Simulation summary

r2SCAN+rVV10 predicts that GaHf2Te4 in C2/m, no. 12 has a reflectance (450 nm) of 28 %, a reflectance (550 nm) of 35 %, a reflectance (633 nm) of 44 % and a reflectance (650 nm) of 45 %.
r2SCAN gives Y3RhIr2Al2Sn in Amm2, no. 38 a mean interband ε2 from 800 to 2500 nm of 40.
r2SCAN gives BaEuAg2P2 in P-3m1, no. 164 a volume of 24.1 Å³/atom.
r2SCAN+rVV10 predicts that MnSbSe3 in Pnma, no. 62 has a band centre from the Fermi level (filled shells, Se 4p) of -3.27 eV.
r2SCAN gives Mg4Ni in Ibam, no. 72 a mean Bader basin volume (Mg) of 14.2 Å³ and a mean Bader basin volume (Ni) of 40.8 Å³.
r2SCAN predicts that K3AgPu2O9 in P-3m1, no. 164 has a theoretical band gap of 0.98 eV.
r2SCAN gives MgPdAl in Pnma a nearest neighbours (Pd–Al) of 2.49 Å and a nearest neighbours (Mg–Pd) of 2.78 Å.
r2SCAN predicts that the 193Ir Mössbauer spectrum of Rb3NaIrO4 in C2/c has an isomer shift against Ir metal (Ir) of 1.83 mm/s.
r2SCAN predicts that TaNbCrRu in P4mm, no. 99 has a nearest neighbours (Nb–Cr) of 2.66 Å, a nearest neighbours (Ta–Cr) of 2.67 Å and a nearest neighbours (Ta–Ru) of 2.73 Å.
r2SCAN predicts that Pd9BiSb2 in P4/mmm, no. 123 has a colour CIELAB (L*) of 84, a colour CIELAB (a*) of 1, a colour CIELAB (b*) of 2 and a colour CIELAB (C*) of 3.
r2SCAN+rVV10 shifted to the HSE06 gap predicts that Cs3PrEr2Te6 in C2/m (remark: 4f levels left out) has a theoretical onset above band gap of 0.84 eV, an onset of direct absorption at 10 per μm of 2.84 eV, a direct absorption at 589 nm of 0.00 per μm and an efficiency of an ideal solar cell 0.5 μm thick by direct absorption of 5.7 %.
r2SCAN predicts that AgAl3(BO3)4 in R32, no. 155 has a nearest neighbours (B–O) of 1.36 Å, a nearest neighbours (Al–O) of 1.86 Å and a nearest neighbours (Ag–O) of 2.34 Å.